Computed values

InSc₂YN₄ (No. 166), [0001] axis strained uniaxially by -3.6% by DFT (PBEsol) -> average transverse strain 0.829 %
SbBN₂ (No. 164), [0001] axis strained uniaxially by +4.5% by rev-vdW-DF2 -> average transverse strain -0.036 %
Ba2H3NO6 (P-62m), +1% uniaxial strain along [0001] by DFT (PBEsol) -> average transverse strain -0.236 %
GeBiSbTe₄ (No. 166), [1-100] axis strained uniaxially by +2% by rVV10 -> average transverse strain -0.665 %
rhombohedral BiAgSe₂ (No. 166), [0001] axis strained uniaxially by +1.5% by DFT (PBE) -> average transverse strain -0.478 %
wurtzite ZnS (No. 186), [1-100] axis strained uniaxially by +1.5% by DFT (PBE) -> average transverse strain -0.416 %
ordered InSe₀.₅S₀.₅ (No. 160), [0001] axis strained uniaxially by -0.75% by PBE+D3(BJ) -> average transverse strain 0.126 %
In₄NPAs₂ (No. 160), [0001] axis strained uniaxially by -3% by DFT (PBE) -> average transverse strain 0.845 %
ZrHfSi₂O₈ (No. 82), [001] axis strained uniaxially by -1% by DFT (PBEsol) -> average transverse strain 0.248 %
BiLaO₃ (No. 161), [0001] axis strained uniaxially by +1% by DFT (PBEsol) -> average transverse strain -0.215 %
GaN, [11-20] axis strained uniaxially by -1% by DFT (PBE) -> average transverse strain 0.231 %
BaYMn2O5 (P4/mmm), -1.2% uniaxial strain along [001] by DFT (PBEsol) (remark: not the ground state) -> average transverse strain -0.171 %
ZnO, [11-20] axis strained uniaxially by -1% by DFT (PBE) -> average transverse strain 0.350 %
AuSbS₂ (No. 99), [110] axis strained uniaxially by +2.4% by PBE+D3(BJ) -> average transverse strain -0.789 %
ScAlO3 (R32), -2% uniaxial strain along [0001] by DFT (PBEsol) -> average transverse strain 0.491 %
AlB₅N₆ (No. 189), [1-100] axis strained uniaxially by -1.5% by PBE+D3(BJ) -> average transverse strain 0.249 %
Ga₂In₃P₄As (No. 160), [0001] axis strained uniaxially by -1.5% by DFT (PBE) -> average transverse strain 0.330 %
FeCu₂SSe₂ (No. 156), [11-20] axis strained uniaxially by +1% by DFT (PBEsol) -> average transverse strain -0.373 %
Sn₆Mn₆Hf (No. 191), [0001] axis strained uniaxially by -1.5% by DFT (PBEsol) -> average transverse strain 0.285 %
SnMnSe₃ (No. 146), [0001] axis strained uniaxially by -1% by DFT (PBE) -> average transverse strain 0.190 %
BaSrTi2O6 (P4/mmm), +1.6% uniaxial strain along [001] by DFT (PBE) -> average transverse strain -0.388 %
tetradymite-type Sb₂SeTe₂ (No. 166), [0001] axis strained uniaxially by +1.2% by PBE+D3(BJ) -> average transverse strain -0.311 %
GaAlSc₂N₄ (No. 156), [1-100] axis strained uniaxially by -3.6% by DFT (PBEsol) -> average transverse strain 1.303 %
Ta₂LiKO₆ (No. 146), [0001] axis strained uniaxially by +3% by DFT (PBEsol) -> average transverse strain -0.502 %
Al₄Ni₃Pt (No. 123), [110] axis strained uniaxially by -4.5% by DFT (PBEsol) -> average transverse strain 1.775 %
wurtzite GaP, [1-100] axis strained uniaxially by +1% by DFT (PBEsol) -> average transverse strain -0.213 %
MnLi₂N₂ (No. 164), [1-100] axis strained uniaxially by +1.5% by r2SCAN meta-GGA -> average transverse strain -0.386 %
Co₃Ti₃GeSi₂ (No. 189), [1-100] axis strained uniaxially by -1% by DFT (PBE) -> average transverse strain 0.295 %
ordered Hg₀.₈Zn₀.₂Se (No. 160), [0001] axis strained uniaxially by +2% by DFT (PBEsol) -> average transverse strain -0.648 %
rutile TiO₂, [001] axis strained uniaxially by -1.6% by DFT (PBE) -> average transverse strain 0.546 %
Ta2NbN3 (P3), -2.4% uniaxial strain along [11-20] by r2SCAN meta-GGA -> average transverse strain 0.640 %
NiAs-type IrSn (P63/mmc), +3% uniaxial strain along [1-100] by DFT (PBE) -> average transverse strain -1.126 %